Calculated properties

Task: estimate the DFT (PBE) result for Pb4PdFe (I422).
Answer: mean density of states in a window of roughly ±0.4 eV centred on E_F 0.751 states/eV per atom, spin polarisation near the Fermi level -39.97 % and largest local spin magnetic moment μ_spin 2.559 Bohr magnetons

Task: estimate the DFT (PBEsol) result for Pt-site Pd (Pd(Pt)) in Hg4Pt (Im-3m) (1 out of 5).
Answer: mean density of states in a window of roughly ±0.4 eV centred on E_F 0.203 states/eV per atom

Q: What does r2SCAN meta-GGA give for AuPt3La2Si4 (C2)?
A: The mean density of states in a window of roughly ±0.4 eV centred on E_F is 0.377 states/eV per atom.

Task: estimate the r2SCAN meta-GGA result for a neutral vacancy on the Co sublattice (V(Co)) (4-fold site) in Al2Co3GeO8 (Imm2) (28-atom host supercell).
Answer: mean density of states in a window of roughly ±0.4 eV centred on E_F 0.276 states/eV per atom, spin polarisation near the Fermi level 19.75 %, net spin magnetisation per cell 8.216 Bohr magnetons and largest local spin magnetic moment μ_spin 2.575 Bohr magnetons

Q: What does DFT (PBE) give for C-site P (P(C)) in antiperovskite MgCNi3 (1 out of 8)?
A: The mean density of states in a window of roughly ±0.4 eV centred on E_F is 0.585 states/eV per atom.

Q: What does DFT (PBEsol) give for As at a substitutional site (As(Sn)) in bct Sn (I4/mmm) (1 out of 32)?
A: The mean density of states in a window of roughly ±0.4 eV centred on E_F is 0.494 states/eV per atom.

Task: estimate the DFT (PBE) result for a neutral Te interstitial in marcasite FeTe2 (Pnnm) (24-atom cell).
Answer: mean density of states in a window of roughly ±0.4 eV centred on E_F 0.666 states/eV per atom, spin polarisation near the Fermi level -3.51 %, net spin magnetisation per cell 0.342 Bohr magnetons and largest local spin magnetic moment μ_spin 0.368 Bohr magnetons

Q: What does DFT (PBE) give for a neutral vacancy on the vanadium sublattice (v(V)) in V4ScN5 (P4/mmm) (30-atom host supercell)?
A: The mean density of states in a window of roughly ±0.4 eV centred on E_F is 0.492 states/eV per atom, the spin polarisation near the Fermi level is -1.64 %, the net spin magnetisation per cell is 1.825 Bohr magnetons and the largest local spin magnetic moment μ_spin is 0.438 Bohr magnetons.

Q: What does r2SCAN+rVV10 give for C-site Ge (Ge(C)) (next to 6 Ta) in Al2Ta3TiC2 (P3m1) (1 out of 8)?
A: The mean density of states in a window of roughly ±0.4 eV centred on E_F is 0.355 states/eV per atom.

Task: estimate the r2SCAN+rVV10 result for a neutral vacancy on the Ta sublattice (V(Ta)) in IrNbTa2 (Fm-3m) (32-atom host supercell).
Answer: mean density of states in a window of roughly ±0.4 eV centred on E_F 0.633 states/eV per atom

Q: What does PBE+D3(BJ) give for Se-site I (I(Se)) in CdI2-type PtSe2 (1 out of 18)?
A: The mean density of states in a window of roughly ±0.4 eV centred on E_F is 0.305 states/eV per atom.

Task: estimate the DFT (PBEsol) result for Ti2ZrMoHfN5 (Cm).
Answer: mean density of states in a window of roughly ±0.4 eV centred on E_F 0.401 states/eV per atom

Task: estimate the DFT (PBEsol) result for GeSb (P63/mmc).
Answer: mean density of states in a window of roughly ±0.4 eV centred on E_F 0.484 states/eV per atom

Q: What does DFT (PBE) give for Mo substituting for V in Ti3V2Si3 (P63/mcm) (1 in 8)?
A: The mean density of states in a window of roughly ±0.4 eV centred on E_F is 0.665 states/eV per atom.

Task: estimate the DFT (PBE) result for MoCoSi (F-43m) (remark: doubtful).
Answer: mean density of states in a window of roughly ±0.4 eV centred on E_F 1.101 states/eV per atom and spin polarisation near the Fermi level 18.40 %

Task: estimate the DFT (PBE) result for B-site Se (Se(B)) in Co2B (I4/mcm) (1 out of 8).
Answer: mean density of states in a window of roughly ±0.4 eV centred on E_F 1.036 states/eV per atom, spin polarisation near the Fermi level -53.54 %, net spin magnetisation per cell 15.54 Bohr magnetons and largest local spin magnetic moment μ_spin 1.128 Bohr magnetons

Task: estimate the DFT (PBEsol) result for Zn substituting for Ga in MnGa4 (R-3m) (1 in 24).
Answer: mean density of states in a window of roughly ±0.4 eV centred on E_F 0.347 states/eV per atom, net spin magnetisation per cell 0.000 Bohr magnetons and largest local spin magnetic moment μ_spin 0.946 Bohr magnetons

Q: What does GFN1-xTB (tight binding) give for Si5CGe4 (I-4m2)?
A: The mean density of states in a window of roughly ±0.4 eV centred on E_F is 0.060 states/eV per atom, the Hill shear modulus is 45.94 GPa, the Young's modulus (Voigt–Reuss–Hill average) is 118.7 GPa, the C11 is 169.6 GPa, the C12 is 48.15 GPa and the C13 is 69.81 GPa.

Q: What does DFT (PBEsol) give for ReFeTh2B8 (Amm2)?
A: The mean density of states in a window of roughly ±0.4 eV centred on E_F is 0.383 states/eV per atom, the spin polarisation near the Fermi level is 1.51 %, the largest local spin magnetic moment μ_spin is 1.067 Bohr magnetons and the enthalpy of mixing ΔH_mix from the Cmmm end members ThReB4 and ThFeB4 is 9.524 meV atom⁻¹.

Q: What does r2SCAN meta-GGA give for W2NbGeSi5 (Cm)?
A: The mean density of states in a window of roughly ±0.4 eV centred on E_F is 0.225 states/eV per atom.

Task: estimate the SCAN result for AgPt (P4/mmm) (remark: doubtful).
Answer: mean density of states in a window of roughly ±0.4 eV centred on E_F 0.687 states/eV per atom

Task: estimate the vdW-DF-cx result for Nb2Ti3CN4 (Cm).
Answer: mean density of states in a window of roughly ±0.4 eV centred on E_F 0.392 states/eV per atom

Q: What does r2SCAN meta-GGA give for Mn substituting for Co (4-fold site) in FeCo2O4 (Imma) (12.5% Mn)?
A: The mean density of states in a window of roughly ±0.4 eV centred on E_F is 0.203 states/eV per atom, the spin polarisation near the Fermi level is -24.27 %, the net spin magnetisation per cell is 34 Bohr magnetons and the largest local spin magnetic moment μ_spin is 4.390 Bohr magnetons.

Task: estimate the PW91 result for Mo6SnS8 (R-3) (remark: doubtful).
Answer: mean density of states in a window of roughly ±0.4 eV centred on E_F 0.472 states/eV per atom